Within the RPA on a reaction (on r2SCAN's orbitals), AlSb (space group F-43m) is found to have an energy to give off solid Sb by the RPA of 0.65 eV per Sb atom.